Simulation summary

According to r2SCAN, S on the O site (site 2 of 2) in NaHgPO4 (Cmcm) (site fraction 1/16) has a substitution energy of 3.0 eV.

According to AM05, Au on the Pd site in PdGa5 (I4/mcm) (site fraction 1/4) has a substitution energy of 1.2 eV.

At the r2SCAN level, Pb on the Na site in Na2CdBr4 (Cmmm) (site fraction 1/8) shows a substitution energy of 3.7 eV.

At the AM05 level, Cd on the Zn site in VNi2Zn (P4/mmm) (site fraction 1/8) (remark: doubtful: it includes the strain energy of another functional's geometry) shows a substitution energy of 1.1 eV.

According to optB88-vdW, Sn on the In site in ordered In0.4Al0.6P (C2) (site fraction 1/6) (remark: doubtful: it includes the strain energy of another functional's geometry) has a substitution energy of 1.3 eV.

At the r2SCAN level, Si on the N site (site 8 of 8) in YScN2 (R3m) (site fraction 1/24) shows a substitution energy of 6.5 eV.

At the PBEsol level, Pt on the Li site in ferroelectric LN (site fraction 1/14) shows a substitution energy of 7.0 eV.

At the HSE06 level, Cd on the Al site in Ba3AlO5 (I4/mcm) (site fraction 1/8) shows a substitution energy of 8.6 eV.